Computed values

formula	space group	case	functional	remark	result	experimental value
RuPSe	P21/c	-	mTASK	-	direction-averaged hole mass mh (harmonic mean) 0.548 m0	-
monoclinic BaMg₂O₈Sr	No. 5	2:2 superlattice	TASK	-	direction-averaged hole mass mh (harmonic mean) 2.536 m0	-
orthorhombic CsCu₂RbSSe	No. 38	1:1 superlattice	DFT (PBEsol)	doubtful	direction-averaged hole mass mh (harmonic mean) 0.510 m0	-
orthorhombic CdCsLaS₃	No. 63	-	DFT-LDA	doubtful	direction-averaged hole mass mh (harmonic mean) 0.866 m0	-
tetragonal GeO₆SiSr₂	No. 123	1:1 superlattice	SCAN	-	direction-averaged hole mass mh (harmonic mean) 0.941 m0; median optical transition energy 11.26 eV	-
orthorhombic KSTl	No. 62	-	DFT (r2SCAN)	-	direction-averaged hole mass mh (harmonic mean) 1.863 m0	-
Re2S2TeSe	P-4m2	2 + 2 superlattice	TASK	-	direction-averaged hole mass mh (harmonic mean) 0.421 m0	-
zinc-blende SZn	-	-	TM	-	direction-averaged hole mass mh (harmonic mean) 0.382 m0	hole mass = 0.59 m_e (zincblende, 300 K)
chalcopyrite As₂MgSi	-	-	hybrid DFT (HSE06)	-	direction-averaged hole mass mh (harmonic mean) 0.260 m0	-
trigonal Cd₅Se₂Te₄Zn	No. 156	-	DFT (PBEsol)	-	direction-averaged hole mass mh (harmonic mean) 0.156 m0	-
MgCdZnHgSe4	Pm	2 + 2 superlattice	DFT (PBEsol)	doubtful	direction-averaged hole mass mh (harmonic mean) 0.186 m0	-
Ge4SSe3	Pm	-	DFT-LDA	-	direction-averaged hole mass mh (harmonic mean) 1.442 m0	-
MgSnPAs	Cc	-	SCAN	-	direction-averaged hole mass mh (harmonic mean) 0.244 m0	-
tetragonal AsB₂P	No. 115	1:1 superlattice	MGGAC	-	direction-averaged hole mass mh (harmonic mean) 0.266 m0; median optical transition energy 6.727 eV	-
monoclinic C₃N₆ScY	No. 11	2:2 superlattice	DFT (PBEsol)	-	direction-averaged hole mass mh (harmonic mean) 1.438 m0; median optical transition energy 5.968 eV	-
alpha-GaN	-	-	DFT-LDA	-	direction-averaged hole mass mh (harmonic mean) 0.406 m0	hole mass = 0.6 m_e (300 K)
hexagonal InK₂O₄Sc	No. 187	2:2 superlattice	DFT (PBEsol)	-	direction-averaged hole mass mh (harmonic mean) 1.237 m0; median optical transition energy 8.044 eV	-
cubic AlFeHfIr	No. 216	-	v2-sregTM	-	direction-averaged hole mass mh (harmonic mean) 0.251 m0	-
CdHgC2N4	R-3m	1 + 1 superlattice	DFT (PBEsol)	doubtful	direction-averaged hole mass mh (harmonic mean) 0.759 m0	-
CuInBr4	I-4	-	DFT (r2SCAN)	doubtful	direction-averaged hole mass mh (harmonic mean) 2.389 m0	-
orthorhombic Ag₂BrClCsI	No. 59	2:2 superlattice	DFT (r2SCAN)	-	direction-averaged hole mass mh (harmonic mean) 1.069 m0	-
CsSbS2	R3m	-	DFT (r2SCAN)	-	direction-averaged hole mass mh (harmonic mean) 1.554 m0	-
orthorhombic BeCu₂S₄Si	No. 38	-	rMS-RPBEl	-	direction-averaged hole mass mh (harmonic mean) 0.615 m0	-
SrLaNO	R3m	-	DFT (PBEsol)	-	direction-averaged hole mass mh (harmonic mean) 1.530 m0	-
orthorhombic CaPb₂Te₃	No. 71	-	DFT (r2SCAN)	-	direction-averaged hole mass mh (harmonic mean) 0.183 m0	-
orthorhombic CuNaS₃Zr	No. 63	-	DFT (r2SCAN)	doubtful	direction-averaged hole mass mh (harmonic mean) 0.584 m0	-
cubic ClIn	No. 225	-	DFT-LDA	-	direction-averaged hole mass mh (harmonic mean) 0.208 m0	-
orthorhombic InSe	No. 58	-	PBEsol+D3(BJ)	-	direction-averaged hole mass mh (harmonic mean) 0.431 m0	InSe (hexagonal): hole mass = 0.5 m_e (in the basal plane)
tetragonal As₂CaRb₂Sr	No. 115	-	hybrid DFT (HSE06)	-	direction-averaged hole mass mh (harmonic mean) 1.069 m0	-
monoclinic Cd₂Mg₂S₄SeTeZn₂	No. 8	2:2 superlattice	DFT (PBEsol)	doubtful	direction-averaged hole mass mh (harmonic mean) 0.325 m0	-
Sn3Pb3SeSTe4	Pm	1 + 1 superlattice	BEEF-vdW	doubtful	direction-averaged hole mass mh (harmonic mean) 0.159 m0	-
monoclinic Pb₂SSe₂Sn₂Te	No. 8	1:1 superlattice	r2SCAN+rVV10	doubtful	direction-averaged hole mass mh (harmonic mean) 0.269 m0	-